First-principles data

PbZnS₂ (P6₃mc, no. 186) | GGA-PBE | hole effective mass (harmonic mean over directions): 0.672 m0
Sc2InGaO6 (P-3m1) | SevenNet-l3i5 (machine-learned potential) | bulk modulus K: 153 GPa
ZnS (P6₂22, no. 180) | rev-vdW-DF2 (remark: doubtful) | average nearest-neighbor distance ⟨d_NN⟩: 2.381 Å
TaWS₂Se₂ (P3m1, no. 156), -4.5% isotropic strain within the (0001) plane | PBE+D3(BJ) | unit-cell parameter a: 3.142 Å | c lattice constant: 12.53 Å | density ρ: 9.103 g cm⁻³ | average nearest-neighbor distance ⟨d_NN⟩: 2.453 Å | shortest S–neighbor distance in the first coordination shell: 2.397 Å | maximum first-shell bond length around sulfur: 2.423 Å
WMoCo₆ (P-6m2, no. 187) | GGA-PBEsol | electronic density of states near the Fermi level (within about 0.2 eV): 0.779 states/eV per atom | spin polarization P close to the Fermi level: -5.98 % | largest local magnetic moment (spin contribution): 0.308 μ_B
Na2Hf3Cl8 (R3m), +4.5% biaxial strain in the (11-20) plane | MACE-MPA-0 (machine-learned potential) | E_strain: 15.00 meV atom⁻¹ | average in-plane normal stress (+ tensile, − compressive): 1.996 GPa
InAl2As3 (I-4m2) | GGA-PBEsol | density ρ: 4.436 g cm⁻³ | average nearest-neighbor distance ⟨d_NN⟩: 2.493 Å | unit-cell parameter a: 4.113 Å | c lattice constant: 17.42 Å | mean distance d_avg of the 4 nearest atoms from the As site: 2.519 Å
Li6ZnO4 (P42/nmc) | HSE | computed VBM–CBM gap: 5.30 eV